Calculated properties

According to DFT (r2SCAN), KNaNbOF5 [Pna2_1, no. 33] has a largest thickness-shear coupling k² of 1.6 %, a maximum effective transverse piezoelectric stress constant of a clamped thin film of 0.15 C m⁻² and a largest energy harvesting figure of merit e31,f²/ε of 0.45 GPa.

According to r2SCAN+U and HSE06, calcium manganese fluoride (CaMnF5) [C2/c, no. 15] has a static εr of 5.8.